Calculated properties

[DFT (LDA)] SnSc2Te4, sheet: electron affinity = 4.78 eV
[DFT-PBEsol] cuprite (cuprous oxide): B0 = 131 GPa; vs expt.: bulk modulus = 110 GPa (cuprite, 300 K, adiabatic)
[DFT-PBE] Ba3TaTi2O9 (space group P4/mmm), -4.5% uniaxial strain along [100], other dimensions held: mean distance to the closest neighbouring atom = 2.135 angstrom, minimum first-shell distance around O = 1.942 angstrom, first-shell O bond distance (max.) = 2.168 angstrom
[DFT (LDA)] V2W3C2N3 (space group Pm, no. 6): D_calc = 12.78 g/cm3, mean distance to the closest neighbouring atom = 2.107 angstrom, cell length a = 4.859 angstrom, unit-cell edge length b = 2.737 angstrom, lattice parameter c = 7.436 angstrom, interaxial angle β in the conventional cell = 109.0 deg